mTASK gives monoclinic W2MoS4Te2 [Cm] a calculated band gap of 1.17 eV.
r2SCAN+rVV10 gives TaV2Ni6Cd3 [Cmmm] a density of states within about 0.4 eV of the Fermi level of 0.782 states/eV per atom.